amorphous HfO2 with 6.7 OH per nm², butylsilane adsorbed, 1.19 nm² cell; optB88-vdW//r2SCAN+rVV10 (remark: not checked against measurements; one patch of a glass that a learned potential made); molecular adsorption energy (negative if bound): -0.96 eV
amorphous SiO2 with 4.1 OH per nm², tetrakis(dimethylamido)hafnium adsorbed on a full inhibitor layer of (dimethylamino)dimethyl(octyl)silane (bound by SiMe2(nOct)(NMe2) + H* → SiC10H23* + C2H7N; 2.8 per nm²), less one molecule per cell,, 1.45 nm² cell; transition-state theory on ωB97M-V//r2SCAN+rVV10 (remark: not checked against measurements; a better pose may have been missed; one patch of a glass that a learned potential made; the reference layer relaxed to a lower form; the slab has a lower form; with estimated vibrations); Arrhenius activation energy of molecular desorption at 250 °C: 0.87 eV; log10[k_des,mol (s⁻¹)] at 150 °C: 8.7; log10[k_des,mol (s⁻¹)] at 250 °C: 10.7; log10[k_des,mol (s⁻¹)] at 350 °C: 12.0
amorphous Si2N2O (1.7 NH2/nm², 3.4 OH/nm², 3.4 NH/nm²), reaction O-H* + Hf(NMe2)4 → O-Hf(NMe2)3* + HNMe2 (Hf(NMe2)4 = tetrakis(dimethylamido)hafnium) at a full inhibitor layer of (dimethylamino)trimethylsilane (bound by SiMe3(NMe2) + H* → SiC3H9* + C2H7N; 2.5 per nm²), less one molecule per cell,, surface cell area 1.18 nm²; rev-vdW-DF2//r2SCAN+rVV10 (remark: not checked against measurements; its edge-sharing tetrahedra may be unusually reactive; one patch of a glass that a learned potential made; the slab has a lower form); apparent barrier (transition state vs. separated reactants): 0.02 eV; activation energy E_a referenced to the adsorbed state: 0.77 eV; change in transition-state energy on inhibition, inhibited minus uninhibited, most favourable site on each surface: 1.16 eV; reaction energy to the adsorbed products, relative to the separated reactants: -0.96 eV; overall reaction energy, separated reactants to separated products: -0.43 eV
pristine W(110), reaction Ta(NMe2)5 → Ta(NMe2)4* + NMe2* (Ta(NMe2)5 = pentakis(dimethylamido)tantalum) at a full inhibitor layer of aniline (bound by aniline → C6H6N* + ½ H2; 2.7 per nm²), less one molecule per cell,, surface cell area 1.48 nm²; r2SCAN+rVV10; net Bader charge of the reacting W atom at the TS: 0.33 e; net Bader charge of the reacting Ta atom at the TS: 2.49 e; net Bader charge of the reacting N atom at the TS: -1.15 e
pristine TiN(100), reaction TiCl4 → TiCl4* (between the inhibitors) at a full inhibitor layer of acetylacetone (enol) (bound by Hacac → C5H7O2* + ½ H2; 3.4 per nm²), less one molecule per cell,, 1.78 nm² supercell, gas pressure 10 Pa; transition-state theory on rev-vdW-DF2//r2SCAN+rVV10 (remark: not checked against measurements; from a constrained structure, not a true saddle; the adsorbed precursor is ionized, so this holds only at about one per cell; the top may be a constrained point on the way into the layer; with estimated vibrations); log10(k/s⁻¹) from the adsorbed state at 250 °C: 8.9
pristine Co(0001), reaction Co(CO)3(NO) → Co(CO)3* + NO*, surface cell area 0.84 nm²; optB88-vdW//r2SCAN+rVV10 (remark: not checked against measurements); reaction energy from the separated reactants to the adsorbed products, with the surface annealed: -2.53 eV
pristine Ru(0001), reaction Hf(NMe2)4 → C8H23HfN4* + H* (by C-H scission; Hf(NMe2)4 = tetrakis(dimethylamido)hafnium) at a full inhibitor layer of pentanenitrile (bound by BuCN → C5H8N* + ½ H2; 2.5 per nm²), 1.57 nm² supercell, gas pressure 10 Pa; transition-state theory on rev-vdW-DF2//r2SCAN+rVV10 (remark: not checked against measurements; with estimated vibrations); Arrhenius E_a of the reaction from the adsorbed state at 250 °C: 0.40 eV; log10(k/s⁻¹) from the adsorbed state at 250 °C: 4.7; log10 of the rate constant of the reverse reaction in s⁻¹ at 250 °C: 9.0; log10 of the reaction probability at 250 °C: -8.9
amorphous Al2O3 with 7.2 OH per 100 Å² of surface, reaction O-H* + MoCl5 → O-MoCl4* + HCl at a full inhibitor layer of trimethoxy(phenyl)silane (bound by SiPh(OMe)3 + H* → SiC8H11O2* + CH4O; 1.8 per nm²), less one molecule per cell,, 1.11 nm² supercell, gas pressure 10 Pa; transition-state theory on r2SCAN+rVV10 (remark: not checked against measurements; one patch of a glass that a learned potential made; the slab has a lower form; with estimated vibrations); log10 of net reaction events per site per second at 250 °C, disregarding competing reactions: 4.1; log10 of net reaction events per site per second at 400 °C, disregarding competing reactions: 4.1; log10 of net reaction events per site per second at 550 °C, disregarding competing reactions: 4.0
bare Cu(111), tricarbonyl(1,3-cyclohexadiene)ruthenium adsorbed on a full inhibitor layer of 3-hexyne (bound by hexyne → C6H9* + ½ H2; 2.7 per nm²), less one molecule per cell,, 1.48 nm² cell, gas at 10 Pa; transition-state theory on rev-vdW-DF2//r2SCAN+rVV10 (remark: not checked against measurements; the inhibitors move aside, over an unknown barrier; with estimated vibrations); log10 of the equilibrium fractional coverage by the intact molecule at 250 °C, ignoring reactions: -8.2
amorphous WO3 with 4.1 OH per nm² (a model of tungsten's native oxide), reaction O-[C5H13O2Si]* + MoCl5 → O-MoCl4* + [C5H13O2Si]Cl at a full inhibitor layer of trimethoxy(propyl)silane (bound by Si(nPr)(OMe)3 + H* → SiC5H13O2* + CH4O; 2.0 per nm²), less one molecule per cell,, 1.46 nm² cell; optB88-vdW//r2SCAN+rVV10 (remark: not checked against measurements; one patch of a glass that a learned potential made); reaction energy to the adsorbed products, relative to the separated reactants: -0.45 eV
wurtzite CoO(0001) with 5.7 bridging OH per nm² (a model of cobalt's native oxide), carrying the product of MoOF4 → MoOF3* + F*, reaction MoOF3* + H2 → MoHF3(OH)*, 1.40 nm² supercell, gas pressure 10 Pa; transition-state theory on optB88-vdW//r2SCAN+rVV10 (remark: not checked against measurements; the precursor's own reaction is doubtful; this method nearly closes the oxide's gap; with estimated vibrations); log10(k/s⁻¹) from the adsorbed state at 250 °C: -3.6
pristine Mo(110), reaction C9H13O3Si* + H2 → SiPh(OMe)3 + H* at a full inhibitor layer of trimethoxy(phenyl)silane (bound by SiPh(OMe)3 → SiC9H13O3* + ½ H2; 1.3 per nm²), 1.54 nm² supercell, gas pressure 10 Pa; transition-state theory on optB88-vdW//r2SCAN+rVV10 (remark: r2SCAN+rVV10 missed its lab check on layers' densities and losses; a barrierless path may exist; the loss may only thin the layer); log10 of net reaction events per site per second at 150 °C, disregarding competing reactions: -27.2; log10 of net reaction events per site per second at 250 °C, disregarding competing reactions: -17.6; log10 of net reaction events per site per second at 350 °C, disregarding competing reactions: -11.5; log10 of net reaction events per site per second at 450 °C, disregarding competing reactions: -8.1